Simulation summary

low-density a-InGaZnO₄ (ρ = 5.53 g/cm³), Zn atom (bonded to 4 O; 2.96 Å from the defect) at an O vacancy holding one H (charge +1; as H on metal; the missing O was bonded to 1 In and 2 Ga; nearest metals Ga at 1.7 Å, In at 2.2 Å, Ga at 2.5 Å, Zn at 3.0 Å and Ga at 3.5 Å)
functional: LAK on r2SCAN geometries
remark: such values missed their lab check; a learned potential made the glass
quadrupole coupling C_Q of ⁶⁷Zn: -14.6 MHz